Computed values

isolated Au adatom on Ru(10$\bar{1}$0) | transition-state theory on RPBE with PBEsol's prefactor (remark: the same calculation in r2SCAN+rVV10 missed its lab check on barriers; the program warned about an electronic state; the slab's magnetism may be an artefact) | hop frequency per pathway in the second easiest direction at 25 °C: 210000 s⁻¹ | hop frequency per pathway in the second easiest direction at 100 °C: 5.1e+06 s⁻¹ | hop frequency per pathway in the second easiest direction at 250 °C: 1.9e+08 s⁻¹ | hop frequency per pathway in the second easiest direction at 400 °C: 1.4e+09 s⁻¹
a single Sn adatom on bare Si(100), with buckled dimers (p(2×2)) | transition-state theory on HSE06//r²SCAN+rVV10 with r²SCAN+rVV10's prefactor (remark: the same calculation in r2SCAN+rVV10 missed its lab check on barriers; probably depends on the cell's size; assumes that the spin changes freely along the path) | hop frequency per pathway in the second easiest direction at 25 °C: 15000 s⁻¹ | hop frequency per pathway in the second easiest direction at 100 °C: 750000 s⁻¹ | hop frequency per pathway in the second easiest direction at 250 °C: 6.5e+07 s⁻¹ | hop frequency per pathway in the second easiest direction at 400 °C: 7.6e+08 s⁻¹